Simulation summary

Within optPBE-vdW, B2Cl3I3 (P-6, hexagonal) is found to have a mean electron effective mass of 2.06 m_e.
Within GGA-PBEsol, CaLi4P2 (R-3m, rhombohedral) is found to have an elastic Debye temperature of 596.7 K.